crystal, case, method, remark, a_iso(¹¹⁵In) [MHz], ¹¹⁵In HFCC (smallest-magnitude principal component) [MHz], ¹¹⁵In HFCC (intermediate-magnitude principal component) [MHz], principal value of A(¹¹⁵In) with the largest magnitude [MHz]
amorphous InGaZnO4, "In atom (neighbours O at 2.11, 2.12 and 2.19 Å; H at 1.98 Å; nearest metal Zn at 2.99 Å; 1.94 Å from the defect) with the most spin in its sphere at an O vacancy holding one H (charge 0; as H on metal; the missing O was bonded to 2 In and 1 Zn; nearest metals In at 1.9 Å, In at 2.2 Å, Zn at 2.4 Å, Ga at 3.4 Å and Ga at 3.6 Å)", r2SCAN, not checked against measurements; a learned potential made the glass; it may ionize in a larger cell; this method's Ga and In couplings were 30 to 70% too small in two measured radicals; the isotropic part lacks core polarization; this form is never the stable one in HSE06, 5068, 5003, 5012, 5191